Computed values

| compound | system | functional | remark | reaction threshold energy from thermochemistry at 0 K [eV] |
|---|---|---|---|---|
| the gas-phase dissociative electron attachment e⁻ + Si(NH2)2 → Si(NH2) + NH2⁻ | - | CCSD(T)//ωB97X-D3(BJ) | not checked against measurements | 3.53 |
| polar dissociation of an isolated RhOCl2 molecule to RhCl2⁺ and O⁻ by electron impact | - | CCSD(T)//ωB97X-D3(BJ) | not checked against measurements; some of this molecule's thresholds have a large triples correction; a ground state's spin is unsure | 12.39 |
| gas-phase reaction e + PCl2 → PCl + Cl⁺ + 2e | - | ωB97M-V//ωB97X-D3(BJ) | not checked against measurements | 16.38 |
| reaction InCl3(PH3)(g) + e⁻ → InCl2(PH3)(g) + Cl⁻(g) | - | r²SCAN-D4//ωB97X-D3(BJ) | not checked against measurements | 0.27 |
| gas-phase dissociative electron attachment e⁻ + ZrF4(NCMe) → ZrF4⁻ + MeCN | NCMe: acetonitrile | PBE0-D3(BJ)//ωB97X-D3(BJ) | not checked against measurements | 0.17 |
| gas-phase dissociative ionization e⁻ + SiCl2(PMe3) → SiCl2⁺ + PMe3 + 2 e⁻ | - | r²SCAN-D4//ωB97X-D3(BJ) | not checked against measurements | 10.55 |
| gas-phase dissociative ionization e⁻ + Mo(tBu)F5 → Mo(tBu)F4 + F⁺ + 2 e⁻ | - | r²SCAN-D4//ωB97X-D3(BJ) | not checked against measurements | 21.28 |
| polar dissociation of an isolated WO2Br2 molecule to WO2Br⁺ and Br⁻ by electron impact | - | r²SCAN-D4//ωB97X-D3(BJ) | not checked against measurements | 10.05 |
| gas-phase NH2⁺ formation via e⁻ + SnCl3(NH2) → SnCl3 + NH2⁺ + 2e⁻ | - | ωB97M-V//ωB97X-D3(BJ) | not checked against measurements | 14.13 |
| the gas-phase dissociative ionization e⁻ + TeMe2 → TeMe⁺ + CH3 + 2 e⁻ | - | r²SCAN-D4//ωB97X-D3(BJ) | not checked against measurements | 10.33 |
| gas-phase DI channel e⁻ + ReF3 → 2e⁻ + ReF2⁺ + F | - | ωB97M-V//ωB97X-D3(BJ) | not checked against measurements | 13.91 |
| the gas-phase dissociative electron attachment e⁻ + InFBr → InF + Br⁻ | - | CCSD(T)//ωB97X-D3(BJ) | not checked against measurements | -2.10 |